| formula | symmetry | system | theory | result |
|---|---|---|---|---|
| V2Se | P4/nmm | - | r2SCAN+rVV10 | volume 15.9 Å³/atom |
| Sr3O(CO4) | I4/mcm | Y on Sr's site, site 8h at 0.18 0.68 0 | r2SCAN with HSE06 band edges | transition level ε(0/+) measured from the VBM 5.38 eV; transition level ε(0/+) measured down from the CBM 1.20 eV; transition level ε(−/0) measured from the VBM 6.21 eV; transition level ε(−/0) measured down from the CBM 0.37 eV |